Computed values

| Crystal | Symmetry | Functional | Remark | Result |
|---|---|---|---|---|
| Ruddlesden-Popper ZrSr₂O₄ | - | r2SCAN meta-GGA | - | elastic stiffness constant C11 262 GPa; elastic stiffness constant C12 48.7 GPa; elastic stiffness constant C13 74.5 GPa; elastic stiffness constant C33 240 GPa; elastic stiffness constant C44 63.4 GPa; elastic stiffness constant C66 57.1 GPa |
| monoclinic Bi₂Si₂O₇ | C2/m | r2SCAN meta-GGA | elastically unstable | elastic stiffness constant C44 52.1 GPa; elastic stiffness constant C55 74.3 GPa; elastic stiffness constant C66 -17.6 GPa; elastic stiffness constant C15 -19.1 GPa; elastic stiffness constant C25 32.6 GPa; elastic stiffness constant C35 10.5 GPa |
| orthorhombic PtNi₆Co₅ | Cmmm | r2SCAN meta-GGA | - | elastic stiffness constant C11 279 GPa; elastic stiffness constant C12 231 GPa; elastic stiffness constant C13 164 GPa; elastic stiffness constant C22 285 GPa; elastic stiffness constant C23 159 GPa; elastic stiffness constant C33 332 GPa |
| monoclinic Zr₅YN₄ | C2/m | r2SCAN meta-GGA | - | elastic stiffness constant C44 96.0 GPa; elastic stiffness constant C55 85.9 GPa; elastic stiffness constant C66 116 GPa; elastic stiffness constant C15 -10.8 GPa; elastic stiffness constant C25 3.8 GPa; elastic stiffness constant C35 10.8 GPa |
| monoclinic Tl₂Te₃ (dithallium tritelluride) | Cc | r²SCAN+rVV10 | - | elastic stiffness constant C11 38.5 GPa; elastic stiffness constant C12 16.7 GPa; elastic stiffness constant C13 17.7 GPa; elastic stiffness constant C22 34.3 GPa; elastic stiffness constant C23 15.8 GPa; elastic stiffness constant C33 30.6 GPa |
| orthorhombic Zn₄Mg₄Ba₃ | Immm | r2SCAN meta-GGA | - | elastic stiffness constant C11 32.2 GPa; elastic stiffness constant C12 34.9 GPa; elastic stiffness constant C13 25.5 GPa; elastic stiffness constant C22 39.4 GPa; elastic stiffness constant C23 10.4 GPa; elastic stiffness constant C33 41.2 GPa |
| hexagonal Ga₉Fe₂Sr | P6/mmm | r2SCAN meta-GGA | - | elastic stiffness constant C11 156 GPa; elastic stiffness constant C12 65.6 GPa; elastic stiffness constant C13 38.6 GPa; elastic stiffness constant C33 135 GPa; elastic stiffness constant C44 62.6 GPa |
| cubic ZnCuRhNi | F4̄3m | r2SCAN meta-GGA | - | elastic stiffness constant C11 210 GPa; elastic stiffness constant C12 177 GPa; elastic stiffness constant C44 115 GPa |
| YMg4Zn | Pmma | r2SCAN meta-GGA | - | elastic stiffness constant C11 59.0 GPa; elastic stiffness constant C12 50.7 GPa; elastic stiffness constant C13 24.2 GPa; elastic stiffness constant C22 63.3 GPa; elastic stiffness constant C23 30.7 GPa; elastic stiffness constant C33 92.6 GPa |
| Mg2InSbN4 | Pmn21 | r2SCAN meta-GGA | - | elastic stiffness constant C44 59.8 GPa; elastic stiffness constant C55 59.3 GPa; elastic stiffness constant C66 61.2 GPa |
| monoclinic BaScO₅As | C2/c | r2SCAN meta-GGA | elastically unstable | elastic stiffness constant C44 -20.7 GPa; elastic stiffness constant C55 50.8 GPa; elastic stiffness constant C66 28.5 GPa; elastic stiffness constant C15 22.3 GPa; elastic stiffness constant C25 -4.7 GPa; elastic stiffness constant C35 -27.1 GPa |
| monoclinic NH₄ZrF₅·H₂O | P2₁/c | r²SCAN+rVV10 | - | elastic stiffness constant C44 11.0 GPa; elastic stiffness constant C55 14.9 GPa; elastic stiffness constant C66 18.5 GPa; elastic stiffness constant C15 2.8 GPa; elastic stiffness constant C25 8.9 GPa; elastic stiffness constant C35 12.4 GPa |